First-principles data

Measurements on ZnMoO4 (wolframite, P2/c) find a band gap of 3.22 eV.
Q: What does r2SCAN+U give for ZnMoO4 (space group I-4)?
A: The theoretical least direct gap is 4.87 eV.

In the lab, MnO2 (phase not stated) shows a bulk modulus of 340 GPa (polycrystal, adiabatic, Birch-Murnaghan fit, initial density 4.31 g/cm3, shock-wave Hugoniot).
Q: What does r2SCAN+U give for manganese dioxide (space group Pbcn)?
A: The bulk modulus is 229 GPa.

Experimentally, FeF3 (R-3c) has a Néel temperature of 365 K (approximate).
Task: estimate the r2SCAN+U fit to orders, Monte Carlo result for α-iron(III) fluoride (transition: Néel).
Answer: Néel temperature by the fit to orders 376 K

Task: estimate the r2SCAN+rVV10 result for PtRb2I2Cl4 (space group I4/mmm).
Answer: magnetic moment 0.00 μB/atom